hexagonal La2O3 (P-3m1), F on O's site next to a vacancy of O, charge -2, spin 3/2, on the O site with 6 La at a mean 2.73 Å and the O site with 4 La at a mean 2.39 Å, about Cs symmetry, nucleus: La with 6 O at 2.40 to 3.05 Å, 3.76 Å from the atom with the most spin; HSE06 (remark: hardly checked against measurements for such a metal; the ground state is unsure; the orbital term is left out, and may be large; the isotropic part lacks core polarization); principal ¹³⁹La hyperfine coupling of smallest magnitude: 28.0 MHz; intermediate-magnitude principal value of the HFC tensor A(¹³⁹La): 33.7 MHz; principal ¹³⁹La hyperfine coupling of largest magnitude: 37.8 MHz
monoclinic ZrO2 (P21/c), La on Zr's site next to Si on Zr's site, charge 0, spin 1/2, about C1 symmetry, nucleus: La with 8 O at 2.22 to 2.94 Å, part of the defect, 4.59 Å from the atom with the most spin; HSE06 (remark: a lower, rearranged state exists; the isotropic part lacks core polarization); principal ¹³⁹La hyperfine coupling of smallest magnitude: 11.5 MHz; intermediate-magnitude principal value of the HFC tensor A(¹³⁹La): 12.0 MHz; principal ¹³⁹La hyperfine coupling of largest magnitude: 39.2 MHz
α-Al₂O₃ (R3̄c, no. 167), C(Al)–La(Al), charge -2, spin 1/2, about C1 symmetry, nucleus: La with 10 O at 2.13 to 3.09 Å and 1 C at 2.78 Å, part of the defect, 2.78 Å from the atom with the most spin; HSE06 (remark: the isotropic part lacks core polarization); principal ¹³⁹La hyperfine coupling of smallest magnitude: -5.10 MHz; intermediate-magnitude principal value of the HFC tensor A(¹³⁹La): -10.4 MHz; principal ¹³⁹La hyperfine coupling of largest magnitude: -11.2 MHz
monoclinic HfO2 (P21/c), F on O's site next to La on Hf's site, charge -1, spin 1/2, on the O site with 3 Hf at a mean 2.08 Å, about C1 symmetry, nucleus: La with 6 O at 2.22 to 2.43 Å and 1 F at 2.34 Å, part of the defect, 4.23 Å from the atom with the most spin; HSE06 (remark: hardly checked against measurements for such a metal; this charge is never the stable one; the isotropic part lacks core polarization); principal ¹³⁹La hyperfine coupling of smallest magnitude: -0.10 MHz; intermediate-magnitude principal value of the HFC tensor A(¹³⁹La): -0.49 MHz; principal ¹³⁹La hyperfine coupling of largest magnitude: -0.58 MHz
ZrSiO4 (I41/amd), F on O's site next to La on Zr's site, charge +1, spin 1/2, about C1 symmetry, nucleus: La with 7 O at 2.25 to 2.46 Å and 1 F at 2.41 Å, part of the defect, 4.87 Å from the atom with the most spin; HSE06 (remark: the defect's images may have set the spin's place; the isotropic part lacks core polarization); principal ¹³⁹La hyperfine coupling of smallest magnitude: 3.71 MHz; intermediate-magnitude principal value of the HFC tensor A(¹³⁹La): 3.80 MHz; principal ¹³⁹La hyperfine coupling of largest magnitude: 24.6 MHz
ordered Hf₀.₅Zr₀.₅O₂ (Pc, no. 7), La(Zr)–Y(Hf), polar orthorhombic phase, Hf and Zr in alternate (001) planes, charge -1, spin 1/2, about C1 symmetry, nucleus: La with 8 O at 2.27 to 2.84 Å, part of the defect, 2.33 Å from the atom with the most spin; HSE06 (remark: this charge is never the stable one; the isotropic part lacks core polarization); principal ¹³⁹La hyperfine coupling of smallest magnitude: 56.2 MHz; intermediate-magnitude principal value of the HFC tensor A(¹³⁹La): 57.1 MHz; principal ¹³⁹La hyperfine coupling of largest magnitude: 204 MHz